DFT results

Calculations on the reaction B-N + CH3OH → B-OCH3 + H-N of one molecule with one B-N bond in Si28B24N54C8H10 model of amorphous SiBCN with 8 at.% hydrogen (attack on B bonded to 2 N and 1 C at one representative 1.43 Å bond, displacing N bonded to 2 B and 1 Si at 107° and 120° to the breaking bond) with r2SCAN+rVV10 (remark: the glass is a bond-switching model; other bonds change too; this glass's gap and easiest reactions may be those of defects; the highest of 2 saddles; the H passes by way of another atom; the attacked bond doesn't fully break) yield a change in zero-point energy from the isolated gas molecule and empty glass to the transition state of -0.01 eV. Calculations on the reaction Ge-O + HBr → Ge-Br + H-O of one molecule with one Ge-O bond in amorphous phase of GeO2 (local geometry of one site selected for a low transition state: Ge–O 1.75 Å, Ge–O–Ge 127°, 4 O nearest neighbours at the attacked Ge, 2 Ge at the leaving O) with r2SCAN+rVV10 (remark: a learned potential made the glass; the highest of 2 saddles) yield a change in zero-point energy from the isolated gas molecule and empty glass to the transition state of 0.02 eV. With r2SCAN+rVV10, we obtain for the reaction O-H* + SiH2(NHtBu)2 → O-SiH2(NHtBu)* + tBuNH2 (first ligand exchange) on monoclinic HfO2(-111) hydroxylated to 2.3 terminal OH/nm² and 2.3 bridging OH/nm² (1.31 nm² supercell) (remark: the saddle may be that of another motion) a zero-point energy correction to the transition-state energy relative to the separated reactants of 0.08 eV. With r2SCAN+rVV10, we obtain for the etch step (*N)2SiF2 + HCl(g) → (*N)SiClF2 + *NH (HCl breaking the Si-N back bond; once the site has reacted with 1 HF) on β-Si3N4(10-10) with surface group densities of 4.5 nm⁻² for NH2 and 4.5 nm⁻² for NH (1.32 nm² surface cell) (remark: the saddle covers only a later part of the step) a ZPE correction to the transition-state energy relative to the separated reactants of 0.13 eV. Calculations on the reaction Si-N + CH3OH → Si-OCH3 + H-N of one molecule with one Si-N bond in amorphous Si2N2O (at one 1.75 Å bond picked as typical, with the attacked Si bonded to 1 O and 3 N, and the leaving N to 3 Si at angles of 87° and 134° to the bond) with r2SCAN+rVV10 (remark: a learned potential made the glass; other bonds change too; the attacked bond doesn't fully break) yield a change in zero-point energy from the isolated gas molecule and empty glass to the transition state of -0.01 eV and a ZPE correction to the reaction energy (from the gas-phase molecule and pristine glass) of 0.11 eV. With r2SCAN+rVV10, we obtain for the etch step (*Ge)GeCl3 + Cl(g) → *Ge• + GeCl4(g) (Cl• breaking the last Ge-Ge back bond) on Ge(111), with one H on each top Ge atom (1.25 nm² cell) (remark: its electronic state is in doubt; the saddle covers only a later part of the step; without the halogen atom's spin-orbit coupling) a zero-point energy correction to the transition-state energy, relative to the separated reactants of 0.02 eV. Calculations on the reaction As-Se + NH3 → As-NH2 + H-Se of one molecule with one As-Se bond in amorphous phase of As2Se3 (at a typical As–Se–As linkage of 88°, breaking bond 2.5 Å, target As bonded to 3 Se, leaving Se to 2 As) with r2SCAN+rVV10 (remark: a learned potential made the glass; the attacked bond doesn't fully break) yield a change in zero-point energy from the isolated gas molecule and empty glass to the transition state of -0.07 eV and a ZPE correction to the reaction energy (from the gas-phase molecule and pristine glass) of -0.04 eV. Calculations on the etch step (*O)2SiF2 + Cl(g) → (*O)SiClF2 + *O• (Cl• breaking the Si-O back bond, from the Si side) on SiO2(0001) (α-quartz) bearing 9.7 F nm⁻² (1.44 nm² surface cell) with r2SCAN+rVV10 (remark: without the halogen atom's spin-orbit coupling) yield a zero-point energy correction to the transition-state energy, relative to the separated reactants of -0.04 eV, a zero-point energy contribution to the adsorption energy prior to reaction of 0.01 eV and a zero-point correction to ΔEr, infinitely separated reactants to product of -0.02 eV. With r2SCAN+rVV10, we obtain for the reaction O-H* + AlMe2(OiPr) → O-AlMe(OiPr)* + CH4 (first ligand exchange) on hydroxylated m-ZrO2 ((-111)) with surface densities of 2.3 terminal OH, 2.3 bridging OH and 2.3 H2O per nm² (1.33 nm² surface cell) a zero-point energy correction to the transition-state energy relative to the separated reactants of -0.05 eV and a ΔE_ZPE of the overall reaction, from separated reactants to separated products of 0.02 eV. Calculations on the reaction W-O + HF → W-F + H-O of one molecule with one W-O bond in amorphous phase of WO3 (at a typical W–O–W linkage of 121°, breaking bond 1.94 Å, target W bonded to 6 O, leaving O to 2 W) with r2SCAN+rVV10 (remark: a learned potential made the glass; its cells are open ones, with large voids; the attacked bond doesn't fully break) yield a change in zero-point energy from the isolated gas molecule and empty glass to the transition state of -0.01 eV and a ZPE correction to the reaction energy (from the gas-phase molecule and pristine glass) of 0.12 eV. Calculations on the reaction Si-H + NH3 → Si-NH2 + H2 of one molecule with one Si-H bond in H12Si108 model of a-Si:H with 10% H (selected Si–H bond, r = 1.5 Å, low TS energy, Si (attacked) 1.50 Å from H and 2.32, 2.36, 2.37 Å from its Si neighbours, H (leaving) bound to 1 Si) with r2SCAN+rVV10 (remark: a learned potential made the glass; some cells of the glass have a lower form; the highest of 2 saddles) yield a change in zero-point energy from the isolated gas molecule and empty glass to the transition state of 0.04 eV. With r2SCAN+rVV10, we obtain for the reaction Si-Si + H2S → Si-SH + H-Si of one molecule with one Si-Si bond in hydrogenated amorphous silicon carbide (SiC:H) with 42% H (modelled as Si40C44H60) (at one 2.39 Å bond picked for a low product, with the attacked Si bonded to 2 C and 2 Si, and the leaving Si to 1 H, 2 C and 1 Si at angles of 98°, 116° and 116° to the bond) (remark: the glass is a bond-switching model; other bonds change too) a change in zero-point energy from the isolated gas molecule and empty glass to the transition state of -0.02 eV. Calculations on the reaction Si-O + NH3 → Si-NH2 + H-O of one molecule with one Si-O bond in amorphous HfSiO4 (at one 1.62 Å bond picked as typical, with the attacked Si bonded to 4 O, and the leaving O to 2 Si at an angle of 133° to the bond) with r2SCAN+rVV10 (remark: a learned potential made the glass; other bonds change too; a higher saddle may lie on the way; the search may have missed a lower form) yield a change in zero-point energy from the isolated gas molecule and empty glass to the transition state of 0.00 eV.